Al1 In1 Sb2 (space group #38) by DFT-PBEsol (remark: doubtful: the cells may differ in a second way, such as a distortion that only some of them made, so their differences needn't come from the stated change) → DOS near E_F (about ±0.4 eV) 0.395 states/eV per atom
Mo2 Se6 Ti1 (space group #156), Te substituting for Se (site 6 of 6), site fraction 1/24 by r2SCAN+rVV10 → DOS near E_F (about ±0.4 eV) 0.199 states/eV per atom
Al3 Pt4 Sc1 (space group #166), (112̄0) facet, film 10.7 angstroms in thickness by HSE12s → WF 4.72 eV
Fe6Co2PtNi (space group P4mm) by DFT-PBEsol → bulk modulus B 213 GPa
F5 Ga1 Sn1 (space group #15) by DFT-PBEsol → unit-cell edge length a 8.406 Å, unit-cell parameter b 6.905 Å, cell parameter along the c axis 7.564 Å, conventional-cell β 108.7 degrees
Cu2SnBi (space group P-3m1), (10-10) surface, 11.0 Å film by SOGGA → WF 4.16 eV
Ca1 Cu1 O2 (space group #123), Pt substituting for Ca, site fraction 1/8 by DFT (LDA) (remark: doubtful: it includes the strain energy of another functional's geometry) → energy of substitution 7.78 eV
Sr4In2Ga (space group R-3m), (10-11) surface, 9.5 Å film by PET-MAD-S 1.6 (machine-learned potential) → surface energy σ 0.69 J m-2